| Crystal | Space group | Method | Result |
|---|---|---|---|
| rock-salt dysprosium monoselenide | - | r2SCAN meta-GGA | number of electrons in occupied 5d states per Dy atom 2.3; number of electrons in occupied 4p states per Se atom 4.5; barycentre of the filled part of the Se 4p band referenced to the Fermi energy -5.37 eV |
| La2Pt2Ga | Cmmm | r2SCAN meta-GGA | computed energy gap including spin-orbit interaction 0.00 eV |
| Y5RhGa2 | Pbam | r2SCAN meta-GGA | number of electrons in occupied 4p states per Ga atom 2.6; barycentre of the filled part of the Ga 4p band referenced to the Fermi energy -1.43 eV |
| Cu5Zn | Cmmm | r2SCAN meta-GGA | avg. Bader vol. (Cu) 11.8 Å^3; avg. Bader vol. (Zn) 11.6 Å^3 |
| half-Heusler ZrPdSn | - | r2SCAN meta-GGA | mean net atomic charge of Zr from Bader analysis 1.67 e; mean net atomic charge of Pd from Bader analysis -1.45 e; mean net atomic charge of Sn from Bader analysis -0.21 e |
| Ba2Ca2Bi2Se | I4/mmm | r²SCAN+rVV10 shifted to the HSE06 gap | computed onset energy in excess of the band gap E_g 0.08 eV; direct absorption edge (α = 10 μm⁻¹) 1.75 eV; direct contribution to the absorption coefficient at 589 nm 25 per μm; ideal solar cell efficiency for a 0.5 μm thick absorber with direct absorption only 27.8 % |
| TiCrMn | Imma | r2SCAN meta-GGA | avg. Bader vol. (Ti) 10.6 Å^3; avg. Bader vol. (Cr) 14.2 Å^3; avg. Bader vol. (Mn) 15.2 Å^3 |
| BaGaSiH | P3m1 | r2SCAN meta-GGA | hole effective mass in the ab plane 0.49 m_0; hole eff. mass (c direction) 1.0 m_0 |